Simulation summary

When a surface Ga atom (bonded to 4 O, and to Cl of the adsorbate; 2.0 Å below the adsorbate-free surface's top heavy atom) beside intact adsorbed AlCl3 on a-InGaZnO$_4$ (6.9 OH/nm²) (adsorbed at a surface density of 0.86 × 10¹⁴ per cm²) is calculated with r²SCAN+rVV10 (remark: one small patch, and a learned potential made the glass; the surface is metastable, as it has a lower form; a bond of the surface opens), the shortest bond length Ga-O is 1.84 Å, the longest bond length Ga-O is 2.11 Å and the bond length Ga-Cl (to the adsorbate) is 2.58 Å. When a surface Ga atom (bonded to 3 O, and to O of the adsorbate; 0.1 Å above the adsorbate-free surface's top heavy atom) beside reacted acetylacetone (enol) (split into C5H7O2 (on Ga) and H (on O)) on bare (010) face of beta-Ga$_2$O$_3$ (adsorbed at a surface density of 0.73 × 10¹⁴ per cm²) is calculated with r²SCAN+rVV10 (remark: the surface is metastable, as it has a lower form; other products may be lower), the shortest bond length Ga-O is 1.82 Å, the longest bond length Ga-O is 1.93 Å and the bond length Ga-O (to the adsorbate) is 1.91 Å.